compound  symmetry  system  functional  remark  substitution energy [eV]
Zr5Sb3As  P63/mcm  P substituting for Sb, substituted fraction x = 1/12  r2SCAN+SOC  doubtful: it includes the strain energy of another functional's geometry  -0.4
Bi2PtSr6  P-62m  Hf substituting for Sr (11-fold site), substituted fraction x = 1/18  PBEsol  -  2.3
A15 IrNb3  -  Pb substituting for Nb, substituted fraction x = 1/24  PBEsol  -  1.7
In6P2As3Sb  P-4m2  Sn substituting for Sb, substituted fraction x = 1/4  r2SCAN  -  0.8
titanium disilicide  C2/c  Mo substituting for Si (12-fold site), substituted fraction x = 1/20  SCAN+rVV10  doubtful: it includes the strain energy of another functional's geometry  1.3
NiIr2Zr  P4/mmm  Fe substituting for Ni, substituted fraction x = 1/8  PBEsol  -  0.4
Al3YC3  P63/mmc  In substituting for Al (3-fold site), substituted fraction x = 1/18  LDA  doubtful: it includes the strain energy of another functional's geometry  2.6
La4Si2Sb  I-42d  Bi substituting for Si, 1 in 8  HSE06  -  -0.8
SnAg2SrS3Se  P1  vanadium substituting for Sn, substituted fraction x = 1/4  PET-OMat-S (machine-learned potential)  -  -0.6
RhGeTe  Pbca  Bi substituting for Te, substituted fraction x = 1/8  optB88-vdW  doubtful: it includes the strain energy of another functional's geometry  1.0
K2RbP  Fm-3m  As substituting for P, substituted fraction x = 1/8  PBEsol  -  -0.4
ordered Hf0.5Zr0.5STe  -  Sc substituting for Hf in a sheet, substituted fraction x = 1/6  PBEsol  -  -0.3
SnRh6Mo  P4/mmm  Bi substituting for Sn, substituted fraction x = 1/4  HSE06  doubtful: it includes the strain energy of another functional's geometry  1.2
KIBr2  R-3m  Cl substituting for Br, substituted fraction x = 1/14  LDA  doubtful: it includes the strain energy of another functional's geometry  -0.2
GaCu2AuTe4  I-42m  Cd substituting for Ga, substituted fraction x = 1/4  LDA  doubtful: it includes the strain energy of another functional's geometry  1.0
SnAuBa  P63/mmc  Bi substituting for Sn, substituted fraction x = 1/8  MACE-MPA-0 (machine-learned potential)  -  -0.3